| crystal | symmetry | case | method | remark | result | lab value |
|---|---|---|---|---|---|---|
| gas-phase reaction TaI3 → TaI2 + I | - | - | rev-vdW-DF2//PBE0-D3(BJ) | not checked against measurements; a ground state's spin is unsure | reaction enthalpy at 298 K 327.6 kJ mol⁻¹ | - |
| underdense amorphous InGaZnO4 of density 5.53 g/cm³ | - | Ga atom (bonded to 4 O; to 5 O without the defect; 3.74 Å from the defect) at an O vacancy holding one H (charge -1; as H on metal; the missing O was bonded to 2 In, 1 Ga and 1 Zn; nearest metals Zn at 1.6 Å, In at 2.0 Å, In at 2.7 Å, Ga at 3.3 Å and Zn at 3.4 Å) | DFT (r2SCAN) | not checked against measurements; a learned potential made the glass; metals trap two of the electrons, and in HSE06 such forms are almost never as stable as charge +1; includes a lasting rearrangement of the glass; without the cell's charged background, about 0.2 eV higher per unit of positive charge; with the core hole its sign may differ | initial-state Ga 1s core-level shift (CLS) from the mean Ga binding energy in the defect-free film 0.06 eV; initial-state ΔBE(Ga 1s) vs. the same atom without the defect 0.27 eV | - |
| adsorbate-free Ir(111) | - | S atom (bonded to 2 O, and to 2 Ir of the surface) of intact adsorbed SO2, coverage 0.98 per nm² | r2SCAN on r2SCAN+rVV10 geometries | - | initial-state Bader charge of S (no core hole) 1.91 e; Q_Bader of S (final state, incl. core-hole charge) 1.34 e; ΔN_Bader of the adsorbate (core-hole state minus ground state, overestimates charge transfer) 0.99 | - |
| OH⁺ + Cr + 2e⁻ fragmentation channel of gas-phase Cr(OH) under electron ionization | - | - | ωB97M-V//ωB97X-D3(BJ) | not checked against measurements | thermodynamic energy threshold E_thr at 0 K 16.62 eV | - |
| amorphous SiO2 with 4.1×10¹⁴ OH/cm² | - | reaction Ru(tmm)(CO)3 → Ru(tmm)(CO)2* + CO (Ru(tmm)(CO)3 = tricarbonyl(trimethylenemethane)ruthenium) at a full inhibitor layer of tris(dimethylamino)(methyl)silane (bound by SiMe(NMe2)3 + H* → SiC5H15N2* + C2H7N; 1.4 per nm²), less one molecule per cell,, 1.45 nm² cell, gas at 10 Pa | transition-state theory on optB88-vdW//r2SCAN+rVV10 | not checked against measurements; an unconfirmed saddle; one patch of a glass that a learned potential made; the slab has a lower form; with estimated vibrations | log10 of the site-normalized net reaction rate in s⁻¹ at 150 °C, with competing channels neglected -12.1; log10 of the site-normalized net reaction rate in s⁻¹ at 250 °C, with competing channels neglected -10.1; log10 of the site-normalized net reaction rate in s⁻¹ at 350 °C, with competing channels neglected -8.8 | - |
| m-hafnium oxide | - | N substituting for O (N_O), on the O site with 3 Hf neighbours at a mean 2.08 Å, net spin 1 μB at charge +2 and 0 μB at charge +1, in a metastable form at charge +1 | DFT (r2SCAN) | it has rearranged away from the named sites; one charge is never the lowest (negative U); from an extrapolated curve; such barriers missed their lab check, and real ones can be far lower | Marcus barrier height for electron trapping at the defect with charge +2 0.63 eV | - |
| molybdenum disilicide (2 1 1) surface | I4/mmm | outer planes as cut: Si/Si/Mo/Si at depths of 0.0/0.5/0.9/1.4 Å, axes: 3.2 × 3.2 × 7.9 Å | rev-vdW-DF2 | not checked against measurements | vacuum work function 5.18 eV | MoSi2 (I4/mmm): work function 4.73 eV |
| H-covered GaN(0001)-2×2 with N adatoms | - | reaction H* + H* → H2(g) (recombinative desorption) at an adatom and the nearest rest atom (N-H and Ga-H), 1.05 nm² cell | r2SCAN+rVV10 | - | ZPE contribution to the activation energy -0.16 eV; zero-point correction to ΔE_rxn, to the separated products -0.22 eV | - |